Computed values

Ga₇PdY₂ (P4̄m2, No. 115) | PBEsol | density of states within about 0.4 eV of the Fermi level 0.315 states/eV per atom
distrontium cerate (Sr₂CeO₄) (Pbam, No. 55) | SevenNet-0 (machine-learned potential) | energy of formation -3.13 eV/atom
HfCoSi (I4/mmm) | r2SCAN | volume 14.5 Å³/atom
Ca5Ir3S4O8 (Amm2) | PBEsol (remark: doubtful) | density of states within about 0.4 eV of the Fermi level 0.557 states/eV per atom | largest spin moment on one atom 0.241 μB
TiZr₂HfSe₈ (P3m1, No. 156), Se-site Cl (Cl(Se)) (site 7 of 8), sublattice concentration 1/32 | HSE06+D3(BJ) | calculated widest gap near the Fermi level 0.446 eV | calculated gap between filled and empty levels 0.000 eV
Y₄P₃Sb (Cmmm, No. 65) | r2SCAN | density 4.815 g/cm³ | mean distance to the nearest neighbour 2.865 Å | lattice constant a 8.250 Å | lattice constant b 11.64 Å | lattice constant c 4.097 Å | mean distance from P to its 6 nearest neighbours 2.880 Å
ZrPdSn (Pnma), (010) surface, 9.0 Å film | HSE06 | work function 4.36 eV
Ag₈Cr (001) surface (I4/mmm, No. 139), slab thickness = 6.1 Å | PBEsol | net moment 0.49 μB/atom